Calculated properties

| formula | space group | case | theory | density of states within about 0.4 eV of the Fermi level [states/eV per atom] | spin polarisation near the Fermi level [%] | largest spin moment on one atom [μB] | energy relative to the R-3 order [meV/atom] |
|---|---|---|---|---|---|---|---|
| rhombohedral Ti$_{3}$CoS$_{6}$ | R3 | R3 order with 45% unlike pairs | DFT-PBEsol | 0.615 | 14.35 | 1.267 | 71.25 |